DFT results

With r2SCAN+D3(BJ), we obtain for Sn$_2$Pt$_3$S$_5$Se$_5$ (space group P3m1) a ΔH$_f$ of -0.5 eV per atom.